Calculated properties

We ran rSCAN on cubic InW3 in Fm-3m (remark: doubtful: it includes the strain energy of another functional's geometry) and found that its enthalpy of mixing ΔH_mix with respect to pure Im-3m tungsten and Im-3m indium is 550.3 meV atom⁻¹.